First-principles data

[optB88-vdW] La6SnGe in P4/mmm: DOS near E_F (about ±0.4 eV) = 1.171 states/eV per atom
[LDA] Pd4Zn2GaSn in No. 123, neutral Pd on the Zn site (Pd_Zn) (14-fold site), cell size N_atoms = 32 (remark: doubtful: the average over energy may be far from the value at the Fermi level itself, and can even change the other way): DOS near E_F (about ±0.4 eV) = 0.380 states/eV per atom
[r²SCAN] CoIn in No. 191: DOS near E_F (about ±0.4 eV) = 0.547 states/eV per atom, electron spin polarization in an energy window around E_F = -49.63 %, largest local magnetic moment (spin contribution) = 1.707 μB
[r²SCAN+SOC] ZrRuSi in Cc, neutral Si vacancy (next to 3 Ru and 6 Zr), 36-atom cell: DOS near E_F (about ±0.4 eV) = 0.469 states/eV per atom
[HSE] Ti4Zn in No. 139: DOS near E_F (about ±0.4 eV) = 0.788 states/eV per atom
[MGGAC] Ag2AlTe3 in Cc, Cl substituting for Te (site 3 of 3), 1 in 18: DOS near E_F (about ±0.4 eV) = 0.450 states/eV per atom
[MS-PBEl] La3RhZn3SnGe in No. 174: DOS near E_F (about ±0.4 eV) = 0.424 states/eV per atom
[r²SCAN] La2Pd2Bi in No. 127, neutral Bi vacancy (V_Bi), cell size N_atoms = 30: DOS near E_F (about ±0.4 eV) = 0.575 states/eV per atom